- Hf2FePd [P4/mmm]: DFT (r2SCAN) N(E_F) including spin-orbit coupling 0.56 per eV per atom
- HfZr2NiRh2Al3 [Amm2]: DFT (r2SCAN) N(E_F) including spin-orbit coupling 0.49 per eV per atom, atomisation energy per atom including spin-orbit effects 5.63 eV per atom
- PtAgAu3 [C2/c]: DFT (r2SCAN) N(E_F) including spin-orbit coupling 0.32 per eV per atom
- Fe2IrPd2Pt2 [C2/m, No. 12]: DFT (r2SCAN) N(E_F) including spin-orbit coupling 0.68 per eV per atom
- Ti3AuN [Pm-3m]: DFT (r2SCAN) N(E_F) including spin-orbit coupling 0.81 per eV per atom
- Sc2Co5SnB2 [P4/mbm, No. 127]: DFT (r2SCAN) N(E_F) including spin-orbit coupling 0.27 per eV per atom
- CaPd6Au2 [P42/mnm]: DFT (r2SCAN) N(E_F) including spin-orbit coupling 0.77 per eV per atom
- La3Ag2Au [P4/mmm, No. 123]: DFT (r2SCAN) N(E_F) including spin-orbit coupling 0.76 per eV per atom
- Sr2PtZn2 [C2/m, No. 12]: DFT (r2SCAN) N(E_F) including spin-orbit coupling 0.60 per eV per atom
- CaMg2Au8 [C2/m, No. 12]: DFT (r2SCAN) N(E_F) including spin-orbit coupling 0.24 per eV per atom
- PdPt2B [Cmcm]: DFT (r2SCAN) N(E_F) including spin-orbit coupling 0.42 per eV per atom
- DyEr2In3Te6 [C2/m]: r²SCAN+rVV10 N(E_F) including spin-orbit coupling 0.016 per eV per atom
- NiPt12O16 [P-1]: r²SCAN+U N(E_F) including spin-orbit coupling 0.33 per eV per atom
- PbLaFe2O6 [Imm2, No. 44]: r²SCAN+U N(E_F) including spin-orbit coupling 0.11 per eV per atom
- Ti2TaSi2 [P4/mbm, No. 127]: DFT (r2SCAN) N(E_F) including spin-orbit coupling 0.42 per eV per atom, atomisation energy per atom including spin-orbit effects 6.01 eV per atom
- HfNiIrPt [Pmmm]: DFT (r2SCAN) N(E_F) including spin-orbit coupling 0.37 per eV per atom, atomisation energy per atom including spin-orbit effects 6.37 eV per atom